When a Ge–Ge defect pair (Ge_Al–Ge_Al) in 2H-aluminium nitride (charge 0, atom: Ge with 3 N at 2.00 to 2.01 Å, part of the defect) is calculated with r2SCAN ΔSCF (remark: such values missed their lab check), the core-level Ge 2p binding-energy shift (relative to Ge on Al's site at charge +1) is -2.20 eV, the initial-state part of the Ge 2p shift (relative to Ge on Al's site at charge +1) is -1.99 eV and the final-state (screening) part of the Ge 2p shift (relative to Ge on Al's site at charge +1) is -0.21 eV.
When a Ge–Ge defect pair (Ge_Zr–Ge_Zr) in monoclinic zirconium(IV) oxide (charge -2, atom: Ge with 6 O at 1.86 to 2.25 Å, part of the defect) is calculated with r2SCAN ΔSCF (remark: such values missed their lab check), the core-level Ge 2p binding-energy shift (relative to Ge on Zr's site at charge 0) is -0.42 eV, the initial-state part of the Ge 2p shift (relative to Ge on Zr's site at charge 0) is -0.38 eV and the final-state (screening) part of the Ge 2p shift (relative to Ge on Zr's site at charge 0) is -0.04 eV.